Q: What does rVV10 give for the (110) face of NbSi4Ti (C2/m) (10.2 Å film) (remark: doubtful: it includes the strain energy of another functional's geometry)?
A: The surface energy is 1.78 J/m².

Q: What does PET-OMat-S (machine-learned potential) give for Fe_{Ni} in hexagonal close-packed nickel (1 in 36)?
A: The substitutional energy is -0.43 eV.

Q: What does PBEsol give for Er_{Al} in AlAs6Ga2In3 (Pm) (1 in 4)?
A: The lattice parameter a is 7.205 angstrom, the unit-cell parameter b is 4.190 angstrom, the c is 10.27 angstrom, the ⟨d⟩ from the doped site to its 4 NNs is 2.743 angstrom and the atomic volume change ΔΩ/Ω0 is 1.599 %.

Task: estimate the HSE06 result for V_{N}× (next to 2 Al and 2 Ga) in Al2Ga4N3P3 (P2) (24-atom cell).
Answer: theoretical occupied-unoccupied gap 0.000 eV

Task: estimate the HSE06 result for Ni_{Au} (next to 3 Au) in Au3CuLa2 (Pmm2) (1 in 12).
Answer: N(E) within ~0.4 eV of EF 0.565 states/eV per atom

Q: What does r2SCAN give for a neutral vanadium-on-Co antisite defect in CoMn3Si2V2 (R3m) (32-atom cell)?
A: The N(E) within ~0.4 eV of EF is 0.421 states/eV per atom, the spin polarization near the Fermi level is -56.23 %, the total magnetization of the cell is 3.899 μ_B and the highest spin moment of any atom is 1.240 μ_B.

Q: What does r²SCAN+SOC give for the (010) face of Ru6Si5Ti (Cmmm) (12.4 Å film)?
A: The workfunction is 4.91 eV.

Q: What does r2SCAN give for O3Sr4 (P-43m)?
A: The density is 3.559 g/cm³, the lattice parameter a is 5.707 angstrom and the mean Sr–neighbor distance (3 nearest neighbors) is 2.431 angstrom.

Q: What does LDA give for V_{Ni}× (site 1 of 3) in Co4Fe3Ni5 (P2/m) (24-atom cell)?
A: The N(E) within ~0.4 eV of EF is 1.038 states/eV per atom, the spin polarization near the Fermi level is -36.04 %, the total magnetization of the cell is 33.67 μ_B and the highest spin moment of any atom is 2.661 μ_B.

Task: estimate the HISS+SOC result for the (11-20) face of AsBaTl (P3m1) (6.9 Å film) (remark: doubtful: it includes the strain energy of another functional's geometry).
Answer: surface energy 0.46 J/m²

Task: estimate the r2SCAN result for Rb2OsO4 (I-42m).
Answer: elastic stiffness constant C44 1.86 GPa, νH 0.408, longitudinal sound speed in the polycrystalline material 2.248 km/s, polycrystalline shear wave velocity 0.887 km/s and Debye temperature ΘD from the average sound velocity 102.6 K

Task: estimate the LDA result for the (100) face of Br4InK3 (I4/mmm) (9.8 Å film).
Answer: theoretical band-gap energy 2.80 eV

Q: What does HSE06 give for AsGa4In4N7 (Pm)?
A: The formation enthalpy is -0.03 eV per atom.

Q: What does LDA give for the (001) face of tellurium (Pm-3m) (16.2 Å film)?
A: The surface energy is 0.29 J/m².

Task: estimate the r²SCAN+SOC result for the (100) face of Ag2BaSn2 (I4/mmm) (7.2 Å film).
Answer: N(E) within ~0.2 eV of EF 0.572 states/eV per atom

Task: estimate the MACE-MPA-0+D3(BJ) (machine-learned potential) result for Br_{Te} in ordered GaTe0.25Se0.75 (Pmn2_1) (1 in 4).
Answer: substitutional energy -0.60 eV

Task: estimate the OFR2 result for V_{La}× in CaLa2Pt2 (P4/mbm) (30-atom cell, from the pure elements) (remark: doubtful: it includes the strain energy of another functional's geometry).
Answer: defect formation enthalpy ΔHf 2.69 eV

Task: estimate the OFR2 result for Mg2NiO4Zn (Cmmm) (remark: not the ground state).
Answer: highest spin moment of any atom 1.555 μ_B and energy of mixing ΔE_mix (reference states: Mg3NiO4 and Zn3NiO4, both in space group Cmmm) -7.319 meV atom⁻¹

Task: estimate the PBEsol result for the (010) surface of AgIn2Te3I (Cm) (8.9 Å film).
Answer: surface energy 0.33 J/m²

Task: estimate the PBEsol+DMFT result for the (11-20) surface of Tl2MnSnCl6 (R-3) (11.1 Å film) (remark: not the ground state).
Answer: largest persistent d-electron local moment in the paramagnet 4.831 μ_B and instantaneous d-shell moment (maximum over sites) 4.848 μ_B

Task: estimate the r2SCAN result for Ag5Ni3 (Cmmm).
Answer: magnetic moment 0.14 Bohr magnetons per atom

Task: estimate the r²SCAN+rVV10 result for Bi_{In} in IGZO (R3m) (1 in 4).
Answer: substitutional energy 2.21 eV

Q: What does TM give for the (100) surface of TiAl2 (Pmmn) (6.2 Å film) (remark: doubtful: it includes the strain energy of another functional's geometry)?
A: The surface energy is 1.75 J/m².

Q: What does PET-OMat-S (machine-learned potential) give for AgAu5CaLa2 (Amm2)?
A: The modulus of rigidity (Hill average) is 11.89 GPa, the Young's modulus E in the Hill approximation is 33.46 GPa, the maximum zone-centre phonon frequency ω_max of the modelled cell is 158.6 cm⁻¹, the energy of mixing ΔE_mix (reference states: CaLa2Ag6 and CaLa2Au6, both in space group P6/mmm) is -11.86 meV atom⁻¹, the νH is 0.408 and the longitudinal sound speed in the polycrystalline material is 2.670 km/s.

Q: What does PBE0-1/3 give for CsBi2Br7 (P-1)?
A: The theoretical widest gap in the density of states around EF is 4.972 eV and the theoretical occupied-unoccupied gap is 4.972 eV.

Task: estimate the r2SCAN result for the (010) surface of PbCd3S4 (Cm) (10.5 Å film).
Answer: surface energy 0.36 J/m²

Q: What does r²SCAN+rVV10 give for a two-dimensional crystal of ordered InSbS1.5Te1.5 (Pm) (2 layers)?
A: The N(E) within ~0.2 eV of EF is 0.179 states/eV per atom.

Q: What does LDA give for Ag substituting for Pt (site 2 of 3) in Ti4CoPt3Si4 (Pm) (1 in 6)?
A: The N(E) within ~0.4 eV of EF is 0.567 states/eV per atom.

Q: What does HSE06 give for the (110) surface of Ru4CoAl5 (P4/mmm) (8.3 Å film)?
A: The theoretical band-gap energy is 0.00 eV.

Task: estimate the rev-vdW-DF2 result for a two-dimensional crystal of BiGeSbTe4 (C2/m) (1 layer).
Answer: formation enthalpy -0.10 eV per atom

Q: What does SevenNet-l3i5 (machine-learned potential) give for Hf substituting for W (site 2 of 2) in W2Mo7Pt3 (Pm) (1 in 4)?
A: The substitutional energy is -1.23 eV.

Q: What does r²SCAN+D3(BJ) give for Mo_{Ta}× (site 1 of 2) in ordered TaW0.5Mo0.5S4 (P3m1) (48-atom cell)?
A: The N(E) within ~0.4 eV of EF is 0.293 states/eV per atom.